First-principles data

Crystal & Symmetry & Functional & Rashba contribution to the spin texture at the conduction band edge (HSE06) [%] & Valley splitting energy at the top of the valence band with the HSE06 hybrid functional [meV] & Offset of the smallest direct gap above the band gap from the HSE06 hybrid functional with spin-orbit interaction [eV] \\
\hline
CdIn$_2$GeN$_4$ & I$\bar{4}$2m & HSE06 with spin-orbit coupling & 0.00 & 0.000 & 0.00 \\